Computed values

| Formula | Symmetry | Method | Mass per unit volume [g cm⁻³] | Formation energy with respect to competing phases [meV atom⁻¹] | Cohesive energy (E_coh) [eV per atom] | Total density of states (TDOS) at EF [per eV per atom] |
|---|---|---|---|---|---|---|
| orthorhombic Zr₂Mn₂TlAl intermetallic | Cmcm | GGA-PBE | 8.03 | 158 | 4.37 | 0.66 |